First-principles data

compound; symmetry; system; method; remark; result
B19 TiPt; Pmma, orthorhombic; -2% biaxial strain in the (001) plane; r2SCAN; without LO-TO splitting; top zone-centre optical mode 280 cm⁻¹
Sn2PbO6; Cm; -; WC; -; average volume per atom 13.6 Å³/atom
orthorhombic Cu2SnS3; Imm2, orthorhombic; at 6 GPa; r2SCAN; -; "longest Cu bond length in the first coordination shell 2.261 Å; ΔV/V0 -6.572 %"
tetragonal La2InCd; P4/mmm, tetragonal; -; TM; -; "density of electronic states g(E) within roughly 0.2 eV on either side of the Fermi level 1.094 states/eV per atom; average Fermi velocity 2.524 10⁵ m/s"